Calculated properties

Within r2SCAN+rVV10 with HSE06 band edges, a Ru interstitial (Ruᵢ) in monoclinic arsenic(III) telluride (remark: a lower state may be missing; a further charge may be stable; this method missed its lab check) is found to have a highest thermodynamically stable charge state of 2 e and a lowest stable net charge of 0.00 e.
An As-for-S substitution (As_S) in 3R-molybdenum(IV) sulfide (R3m) (lattice site of multiplicity 3 and Wyckoff letter a, bonded to 3 Mo, bond lengths averaging 2.40 Å) was studied in HSE06 (remark: not checked against measurements), where its highest thermodynamically stable charge state equals 0.00 e and its lowest stable net charge equals -1 e.